Simulation summary

Calculations on an O atom (bonded to 1 Ga and 2 Zn at 1.82 to 1.98 Å) in InGaZnO4 (amorphous) (pristine structure from quench run 5) with LAK on r²SCAN geometries (remark: such values missed their lab check; a learned potential made the glass) yield a ¹⁷O quadrupolar coupling constant C_Q of 4.89 MHz.